orthorhombic ZnMgLa$_{2}$S$_{5}$ (Cmc2$_{1}$), (100) slab, top layer ZnMgLa2S5, then ZnMgLa2S5 by r²SCAN => surface LUMO depth below the bulk conduction band minimum 0.19 eV, mean in-plane tensile surface stress -0.2 N/m
Cu2CdSiTe2S2 (C2), (110) surface, ending in half a plane of Te over Cu, from the bulk band edges by HSE06 => electron affinity χ 4.16 eV